Crystal	Symmetry	Method	Calculated band gap [eV]
CsMn₂TeF₃	I-4m2	HSE06	3.8